Compound & System & Functional & Remark & Result \\
\hline
dried amorphous SiO$_{2}$ surface with strained, exposed Si and a free OH density of 1.4 nm⁻² & C atom (in C4H10N; bonded to 3 H and C; one of 2 alike) of reacted SiH2(NEt2)2 (split into C4H12NSi (on O) and C4H10N (on Si)), surface concentration Γ = 0.69 nm⁻² & PBEsol ΔSCF on r2SCAN+rVV10 geometries & not checked against measurements; one small patch, and a learned potential made the glass; the surface is metastable, as it has a lower form; other products may be lower & core-level C 1s binding-energy shift (relative to C bonded to 3 H and C in gaseous SiH2(NEt2)2) -0.02 eV \\
HfO$_{2}$(001) (monoclinic, hydroxylated, bridging OH at 7.6 nm⁻²) & C atom (bonded to O and 2 C) of intact adsorbed hexafluoroacetylacetone (enol), surface concentration Γ = 0.95 nm⁻² & PBEsol ΔSCF on r2SCAN+rVV10 geometries & not checked against measurements; at best metastable, as a reacted form is lower & core-level C 1s binding-energy shift (relative to C bonded to O and 2 C in gaseous Hhfac, 1.31, 1.36 and 1.52 Å from its heavy neighbours) -2.51 eV \\
hydroxylated α-Al2O3(0001), with 15.3 bridging OH per nm² & C atom (bonded to 3 H and N; one of 6 alike) of intact adsorbed In(NMe2)3, coverage 0.73 per nm² & r2SCAN ΔSCF on r2SCAN+rVV10 geometries & not checked against measurements & core-level C 1s binding-energy shift (relative to C bonded to 3 H and N in gaseous In(NMe2)3) -0.99 eV; initial-state part of the C 1s shift (relative to C bonded to 3 H and N in gaseous In(NMe2)3) -0.20 eV; final-state (screening) part of the C 1s shift (relative to C bonded to 3 H and N in gaseous In(NMe2)3) -0.79 eV \\
β-Si$_{3}$N$_{4}$(0001) (6.0 NH$_{2}$/nm², 6.0 NH/nm²) & C atom (in a molecule with no bond to the surface; bonded to 2 H and 2 C) of intact adsorbed (2,4-dimethylpentadienyl)(ethylcyclopentadienyl)ruthenium, surface concentration Γ = 0.67 nm⁻² & r2SCAN ΔSCF on r2SCAN+rVV10 geometries & not checked against measurements & core-level C 1s binding-energy shift (relative to C bonded to 2 H and 2 C in gaseous Ru(EtCp)(dmpd)) -0.69 eV; initial-state part of the C 1s shift (relative to C bonded to 2 H and 2 C in gaseous Ru(EtCp)(dmpd)) 0.05 eV; final-state (screening) part of the C 1s shift (relative to C bonded to 2 H and 2 C in gaseous Ru(EtCp)(dmpd)) -0.74 eV \\